Calculated properties

RPBE + transition-state theory with r2SCAN vibrations gives cubic Zr₃Al [No. 221] (Zr excess of 0.2 at.%) (remark: the same calculation in r2SCAN missed its lab check on diffusion in compounds; leaves out a mechanism that could be faster; a lower path may exist) a Arrhenius activation energy at 300 °C of the net-transport (not tracer) diffusivity of Al of 3.66 eV, a log10 of the net-transport (not tracer) diffusivity of Al in cm²/s at 100 °C of -50.4, a log10 of the net-transport (not tracer) diffusivity of Al in cm²/s at 300 °C of -33.5 and a log10 of the net-transport (not tracer) diffusivity of Al in cm²/s at 400 °C of -28.5.